DFT results

## TaRu3 (No. 194)
r2SCAN+SOC results
D(E) averaged from about 0.4 eV below to about 0.4 eV above EF: 1.110 states/eV per atom

## Ti3Fe2Pd (No. 123), (1 1 0)-oriented surface, slab thickness = 6.1 Å
HSE06 hybrid DFT results
calculated band gap: 0.00 eV

## La2PdGe2 (No. 12)
rev-vdW-DF2 results
D(E) averaged from about 0.4 eV below to about 0.4 eV above EF: 0.637 states/eV per atom

## Mg5Pt6In (No. 71), (0 0 1)-oriented surface, slab thickness = 12.5 Å
DFT-LDA results
remark: doubtful: it includes the strain energy of another functional's geometry
surface formation energy: 1.91 J m⁻²

## inverse Heusler Fe2NiGa, (1 1 0)-oriented surface, slab thickness = 4.0 Å
HSE06 hybrid DFT results
maximum local spin moment: 3.279 Bohr magnetons

## CaGe2O5 (No. 2)
r2SCAN meta-GGA results
onset of the high-absorption region (α ≥ 10/μm): 5.035 eV
589 nm reflectivity: 9.763 %
refractive index at 589 nm: 1.909
extinction coefficient at 589 nm: 0.000
refractive index at 193 nm: 2.176
extinction coefficient at 193 nm: 0.377

## Zr4AuAg (No. 123), (1 1 0)-oriented surface, slab thickness = 9.2 Å
DFT (PBEsol) results
electron work function: 3.83 eV

## Li2MgZrSe4 (P2/m)
DFT (PBEsol) results
cell volume per atom: 20.0 Å^3/atom

## Ga4Al4P7As (P1), neutral Ga vacancy (site 3 of 4), 32-atom cell
HSE06 hybrid DFT results
calculated largest energy gap near the Fermi level: 1.637 eV
calculated gap between the highest occupied and lowest unoccupied levels: 0.000 eV

## V3Mo2Ru (No. 65), (0 1 0)-oriented surface, slab thickness = 19.2 Å
r2SCAN+D3(BJ)-ATM results
surface formation energy: 3.20 J m⁻²

## Zr2V3Ir (No. 194), (10-10)-oriented surface, slab thickness = 4.4 Å
r2SCAN+SOC results
electron work function: 3.52 eV

## PdNi5 (No. 189), (10-10)-oriented surface, slab thickness = 11.3 Å
DFT (PBEsol) results
surface formation energy: 2.50 J m⁻²

## MgCu3Ga2 (No. 194), (10-10)-oriented surface, slab thickness = 3.6 Å
PET-OMat-S (machine-learned potential) results
surface formation energy: 1.17 J m⁻²

## LuRhSn (No. 157), neutral antisite Lu on the Rh sublattice (next to 6 Lu and 3 Sn), pure-element reservoirs, 27-atom supercell
SevenNet-0 (machine-learned potential) results
formation energy E_f: 2.36 eV

## Nb4Pt (Fmmm)
DFT (PBEsol) results
D(E) averaged from about 0.4 eV below to about 0.4 eV above EF: 0.981 states/eV per atom

## Mg5Rh6Sn (Cmmm), (010) surface, 13.1 Å film
HSE06 hybrid DFT results
calculated band gap: 0.00 eV

## LaSm3N4 (No. 221)
HSE06 hybrid DFT results
magnetic moment per atom: 1.88 μB/atom

## half-Heusler TiIrAs, (1 1 0)-oriented surface, slab thickness = 10.4 Å
HSE06 hybrid DFT results
calculated direct gap Eg,dir: 0.484 eV

## BaCa2P2 (P-3m1), (10-11) surface, 10.8 Å film
optB88-vdW results
remark: doubtful: it includes the strain energy of another functional's geometry
surface formation energy: 0.60 J m⁻²

## NaPSe3 (No. 2), (1 0 0)-oriented surface, slab thickness = 17.6 Å
PBEsol+D3(BJ) results
remark: doubtful: it includes the strain energy of another functional's geometry
surface formation energy: 0.33 J m⁻²

## Cd4GeSe6 (Cc), Li substituting for Cd (site 2 of 4), 1 in 16
r2SCAN meta-GGA results
unit cell dimension a: 13.01 Å
unit-cell parameter b: 7.416 Å
length of lattice vector c: 13.04 Å
avg. dopant–NN distance (4 neighbors): 2.715 Å
change in cell volume per atom: -0.695 %

## Sr2Pd5P2 (No. 123), La substituting for Sr (16-fold site), 1 in every 8 substituted
r2SCAN meta-GGA results
unit cell dimension a: 4.275 Å
length of lattice vector c: 8.848 Å
avg. dopant–NN distance (16 neighbors): 3.181 Å
change in cell volume per atom: 0.126 %

## Ag3SiTe4 (No. 121), (1 0 0)-oriented surface, slab thickness = 6.2 Å
HSE06 hybrid DFT results
D(E) averaged from about 0.2 eV below to about 0.2 eV above EF: 0.520 states/eV per atom

## Pt2Pd7 (No. 162), neutral vacant Pd site (next to 10 Pd and 2 Pt), supercell of 27 atoms, under palladium-rich conditions
PET-OMat-S (machine-learned potential) results
formation energy E_f: 1.08 eV